DFT results

At the HISS level, an interstitial H atom paired with the N self-interstitial (H_i–N_i) in GaN (μ_tot(q = +1) = 1 μB, μ_tot(q = 0) = 0 μB) (remark: such values missed their lab check) shows a vertical emission energy for radiative electron capture at charge state +1 of 1.09 eV, a vertical photoionisation energy for electron release from charge state 0 of 2.93 eV, an Eem for hole capture at q = 0 (vertical, if radiative) of 1.13 eV and a vertical optical transition energy for hole ionization at q = +1 of 2.97 eV.

According to rev-vdW-DF2, the reaction Ir(CH2CHCHCH2)(Cp)* → Ir(CH2CHCHCH2)* + (Cp)* on Ir(211) precovered with 1.6 (Cp) per nm² (A = 1.82 nm²) (remark: the barrier may be too high, as the path starts above the reactants' lowest state; DFT didn't follow the whole path) has a breaking Ir-C bond distance at the TS of 2.12 Å, a magnitude of the TS imaginary frequency with the slab atoms held fixed of 70 cm-1, a net Bader charge of the adsorbate at the transition state of -0.36 e and a ZPE(TS) − ZPE(reactant state) of -0.12 eV.